## C5H5ON3 (P-1, no. 2)
r2SCAN with spin–orbit coupling results
spin-orbit-induced spin splitting in the valence band: 0.00 meV
valence-band spin-splitting strength αv: 0.00 eV Å
conduction-electron spin splitting: 0.00 meV
spin-splitting parameter α of the conduction band: 0.00 eV Å